{"compound": "CuFePt2F12", "space_group": "P-1, No. 2", "method": "MACE-MPA-0 (machine-learned potential)", "lowest optical phonon at the zone centre (negative if imaginary) [cm⁻¹]": 68.48}
{"compound": "TaSbO5", "space_group": "I4mm, No. 107", "method": "SevenNet-l3i5 (machine-learned potential)", "lowest optical phonon at the zone centre (negative if imaginary) [cm⁻¹]": -135.1}
{"compound": "La2WS6", "space_group": "R-3, No. 148", "method": "optB88-vdW", "lowest optical phonon at the zone centre (negative if imaginary) [cm⁻¹]": -159.0}
{"compound": "ordered Si0.5Ge0.5", "space_group": "R-3m, No. 166", "system": "(11-20) biaxial strain, ε = -1.5%", "method": "DFT-PBEsol", "lowest optical phonon at the zone centre (negative if imaginary) [cm⁻¹]": 69.00}
{"compound": "rutile SnO2", "space_group": "P42/mnm", "system": "+3% uniaxial strain along [001], other dimensions held", "method": "DFT-PBE", "lowest optical phonon at the zone centre (negative if imaginary) [cm⁻¹]": 122.2}
{"compound": "FeSb2", "space_group": "Pnnm, No. 58", "method": "DFT-PBEsol", "lowest optical phonon at the zone centre (negative if imaginary) [cm⁻¹]": 89.41}
{"compound": "ordered Cd0.25Hg0.75Te", "space_group": "P-4m2, No. 115", "system": "shear strain of +4.5% between the [100] and [001] directions", "method": "DFT-PBEsol", "lowest optical phonon at the zone centre (negative if imaginary) [cm⁻¹]": 18.77}
{"compound": "AlLi", "space_group": "P-6m2", "method": "PET-MAD-S 1.6 (machine-learned potential)", "lowest optical phonon at the zone centre (negative if imaginary) [cm⁻¹]": 203.5}
{"compound": "ScGaSi2O7", "space_group": "C2", "method": "SevenNet-l3i5 (machine-learned potential)", "lowest optical phonon at the zone centre (negative if imaginary) [cm⁻¹]": 141.8}
{"compound": "ScAlN2", "space_group": "P4/mmm", "system": "+0.8% biaxial strain in the (110) plane", "method": "DFT (LDA)", "lowest optical phonon at the zone centre (negative if imaginary) [cm⁻¹]": 159.4}
{"compound": "beta-Sn3N4", "space_group": "P63/m", "method": "revPBE+D3(BJ)", "lowest optical phonon at the zone centre (negative if imaginary) [cm⁻¹]": -105.0}
{"compound": "WMoO6", "space_group": "P4mm", "method": "PET-MAD-S 1.6 (machine-learned potential)", "lowest optical phonon at the zone centre (negative if imaginary) [cm⁻¹]": -177.1}